DFT results

SnBi$_2$Se$_2$Te$_2$ (R3m, #160), +0.8% (0001) biaxial strain / rVV10 / strain energy E$_s$ 0.827 meV/atom / half-trace of the in-plane stress tensor (compression negative) 0.505 GPa
PdNi$_3$Si$_4$ (Amm2, #38) / r2SCAN meta-GGA / lattice parameter a 3.301 Å / cell length b 6.153 Å / cell parameter along the c axis 9.511 Å / volumetric mass density 6.789 g cm⁻³ / mean nearest-neighbor separation 2.336 Å / shortest Si nearest-neighbour distance 2.326 Å
Sn$_2$Ge$_3$SeTe$_4$ (R3m, #160), -0.8% (11-20) biaxial strain / revPBE0+SOC / calculated E$_g$ 0.78 eV
HfPt2Au (I4/mmm) / DFT (PBEsol) / Debye temperature from elastic constants 290.8 K
RuCuIr$_2$ (Fm-3m, #225) / SCAN / mean density of states in a window of roughly ±0.2 eV centred on E$_F$ 1.462 states/eV per atom / mean carrier speed at the Fermi energy 2.144 10⁵ m/s / maximum atom-resolved spin moment 0.000 μB
V$_4$SiGe$_3$ (R3, #146) / HSE06 hybrid DFT / volume 13.7 Å³ per atom
Y5ScN4 (C2/m) / r2SCAN meta-GGA / mean density of states in a window of roughly ±0.4 eV centred on E$_F$ 0.366 states/eV per atom / maximum phonon frequency at Γ (simulation cell) 512.9 cm^-1 / alloy formation enthalpy from the P-3m1 parent compounds Sc$_3$N$_2$ and Y$_3$N$_2$ 42.12 meV/atom
MnCuZn$_6$ (P4/mmm, #123), -1% (001) biaxial strain / DFT (PBEsol) (remark: doubtful: it relaxed to a cell whose proportions differ from the given one's by over 8%; without LO-TO splitting) / highest phonon wavenumber at q = 0 (without LO–TO splitting) 234 cm^-1
LaCu$_2$Ni$_3$ (P6/mmm, #191) / MACE-MPA-0 (machine-learned potential) / ΔH$_f$ -0.26 eV/atom; vs experiment: formation enthalpy = -128.3 kJ/mol (298 K)
ZnPtO$_3$ (R3c, #161) / HSE06 hybrid DFT / volume 10.5 Å³ per atom
Ag$_2$Pd$_2$AuSn (P1, #1) / HSE06 hybrid DFT / mean density of states in a window of roughly ±0.4 eV centred on E$_F$ 0.266 states/eV per atom / maximum phonon frequency at Γ (simulation cell) 170.5 cm^-1 / alloy formation enthalpy from the C2 parent compounds Ag$_4$AuSn and Pd$_4$AuSn -41.76 meV/atom
Ga4N2PAs (R3m) / MACE-MPA-0 (machine-learned potential) (remark: without LO-TO splitting) / highest phonon wavenumber at q = 0 (without LO–TO splitting) 438 cm^-1
Mg2Sc6O (Fm-3m) / PBEsol+U / volume 20.3 Å³ per atom
YTi$_2$Co$_2$ (Fmmm, #69) / LDA+U / mean density of states in a window of roughly ±0.4 eV centred on E$_F$ 0.854 states/eV per atom
Mg$_2$Zn$_3$S$_5$ (R3m, #160) / CHGNet 0.3.0 (machine-learned potential) / volume 21.4 Å³ per atom
Ga$_4$P$_3$Sb (Amm2, #38) / DFT (PBEsol) (remark: without LO-TO splitting) / highest phonon wavenumber at q = 0 (without LO–TO splitting) 356 cm^-1